Calculated properties

HfI4 adsorbed on a full inhibitor layer of acetic acid (bound by AcOH + NH2* → C2H3O2* + NH3; 4.3 per nm²) on a-Si3N4 slab terminated by NH2 (4.3 nm⁻²) and NH (4.3 nm⁻²) (1.16 nm² cell) was studied in r2SCAN+rVV10 (remark: one patch of a glass that a learned potential made; the slab has a lower form), where its shortest distance from the molecule's Hf to an inhibitor's O equals 2.14 Å, its z(Hf, precursor) − z(top heavy atom, undisturbed layer) equals 0.9 Å and its Q_Bader(adsorbate) equals 0.00 e. HfCl4 adsorbed on a full inhibitor layer of methanesulfonic acid (bound by MeSO3H + OH* → CH3SO3* + H2O; 3.4 per nm²) on amorphous SiO2 with 4.1 OH per 100 Å² of surface (1.45 nm² cell) was studied in r2SCAN+rVV10 (remark: one patch of a glass that a learned potential made; the slab has a lower form), where its shortest distance from the molecule's Hf to an inhibitor's O equals 2.21 Å, its z(Hf, precursor) − z(top heavy atom, undisturbed layer) equals -0.2 Å and its Q_Bader(adsorbate) equals -0.07 e.